First-principles data

According to DFT-PBEsol, WMoN2 (Pmm2) (-0.75% uniaxial strain along [010]) has a lowest zone-centre optic mode frequency (negative when imaginary) of 116.4 cm⁻¹.

At the DFT (LDA) level, Zr4HfS10 (Immm, #71) shows an electronic density of states near the Fermi level (within about 0.4 eV) of 0.345 states/eV per atom.

According to PBE+D3(BJ), Sb4S3Te3 (C2/m, #12) (-0.75% equibiaxial strain in (100)) has a longest Sb–X distance (X = first-shell neighbor) of 3.057 Å and a relative change in the (100) interplanar spacing of 0.718 %.

At the PET-MAD-S 1.6 (machine-learned potential) level, YScIn2N4 (R-3m, #166) (R-3m ordering, 33% unlike pairs) shows a V/N of 12.7 Å³ per atom.

At the PET-OMAD-S (machine-learned potential) level, Nb2WMo2 (R-3m, #166) shows a Voigt–Reuss–Hill shear modulus of 75.84 GPa, a Hill Young's modulus EH of 204.0 GPa, an elastic constant C11 of 316.8 GPa, an elastic constant C12 of 165.4 GPa, an elastic constant C13 of 178.5 GPa and an elastic constant C33 of 297.3 GPa.

According to DFT (LDA), InAlN2 (Cm, #8) (uniaxial strain ε = -3% along [100]) has a longest In–X distance (X = first-shell neighbor) of 2.149 Å and a mean ε_trans of 0.871 %.

At the DFT-PBEsol level, Pb3TiZr2O9 (Cmmm, #65) (at 6 GPa) (remark: doubtful) shows an average electron effective mass of 0.62 m_e.

At the DFT (r2SCAN) level, NaV4O10 (C2/m, #12) shows a maximum spin magnetic moment on a single atom of 0.410 μB.

At the DFT-PBE level, TaSbO5 (Pm) (+1.6% biaxial strain in the (100) plane) shows a hole effective mass mh* harmonically averaged over directions of 2.084 m_e.

At the DFT (r2SCAN) level, GeSnO3 (Amm2, #38) shows a V/N of 13.3 Å³ per atom.

According to DFT (LDA), HfTiN2 (C2/m, #12) (C2/m-ordered) has an electronic density of states near the Fermi level (within about 0.4 eV) of 0.390 states/eV per atom.

According to GLLB-SC, Cd3ZnSe4 (Cm, #8) (-1% equibiaxial strain in (010)) has a hole effective mass mh* harmonically averaged over directions of 0.280 m_e.